Computed values

Formula & Symmetry & Case & Method & Remark & Surface energy [J/m²] \\
\hline
Al$_8$In$_7$Zn$_8$BiO$_{32}$ & C2/m & (110) face & r2SCAN meta-GGA & - & 1.3 \\
Ga$_7$Ag$_{16}$TlB$_8$Se$_{32}$ & I$\bar{4}$ & (110) face & r2SCAN meta-GGA & - & 0.3 \\
V$_{20}$Si$_4$C$_7$P & Cmm2 & (221) face & r2SCAN meta-GGA & - & 2.9 \\
Ti$_2$BaAs$_2$O & P4/mmm & (001) face & r2SCAN meta-GGA & - & 0.6 \\
AgTlTe$_2$ & P4/nmm & (103) face & r²SCAN+rVV10 & - & 0.4 \\
CuCo$_3$Dy$_3$ & Cmcm & (010) face & r2SCAN meta-GGA & - & 1.6 \\
ScLaSi$_3$ & Cmcm & (111) face & r²SCAN+rVV10 & - & 1.1 \\
Ir$_3$Ru$_4$ & R$\bar{3}$m & (10$\bar{1}$4) face & r2SCAN meta-GGA & - & 2.9 \\
K6BeO4 & P63mc & (11-20) surface & r²SCAN+rVV10 & - & 0.3 \\
Mg$_2$Ge$_3$O$_8$ & C2/m & (31$\bar{1}$) face & r2SCAN meta-GGA & - & 1.1 \\
SnCd$_7$Cu$_{16}$Si$_8$Se$_{24}$S$_8$ & Cm & (001) face & r2SCAN meta-GGA & may be polar & 0.5 \\
Cu$_2$BaO$_2$ & I4$_1$/amd & (100) face & r2SCAN meta-GGA & - & 0.7 \\
Ga$_2$Y & P6/mmm & (11$\bar{2}$0) face & r2SCAN meta-GGA & - & 1.4 \\
Nb$_4$Ta$_4$CuAg$_7$O$_{24}$ & I4mm & (110) face & r2SCAN meta-GGA & - & 1.0 \\
IrB & P$\bar{6}$m2 & (10$\bar{1}$0) face & r2SCAN meta-GGA & - & 2.0 \\
SnCdAg$_2$Se$_3$S & P1 & (101) face & r2SCAN meta-GGA & - & 0.3 \\
ThWGe2 & Pnma & (103) surface & r²SCAN+rVV10 & - & 1.4 \\
Hg8Cd3RuTe12 & P1 & (111) surface & r2SCAN meta-GGA & - & 0.2 \\
ordered Cd$_{0.2}$Zn$_{0.8}$O & I$\bar{4}$m2 & (101) face & r2SCAN meta-GGA & may be polar & 1.2 \\
AuLa$_5$Te$_4$ & I4/m & (310) face & r²SCAN+rVV10 & - & 0.7 \\
Ni$_2$Sc & Fd$\bar{3}$m & (331) face, no spin & r2SCAN meta-GGA & - & 2.1 \\
AlCu$_2$Ca & R$\bar{3}$m & (01$\bar{1}$2) face & r2SCAN meta-GGA & - & 1.1 \\
ZnBa$_2$TeO$_6$ & Fm$\bar{3}$m & (111) face & r2SCAN meta-GGA & - & 1.0 \\
ZrLa$_2$O$_5$ & C2/c & (310) face & r2SCAN meta-GGA & - & 0.8 \\